First-principles data

Compound & Symmetry & Method & Result \\
\hline
NbWB$_{2}$ & Pmc2$_{1}$, orthorhombic & r2SCAN & volume-specific absorption cross-section σ$_{abs}$/V of a small sphere in H₂O (400–700 nm) 15 μm²/μm³; volume-specific absorption cross-section σ$_{abs}$/V of a small sphere in H₂O (700–1350 nm) 4.8 μm²/μm³ \\
ScMnCuSi$_{2}$ & I$\bar{4}$m2, tetragonal & r2SCAN & calculated energy band gap 0.00 eV \\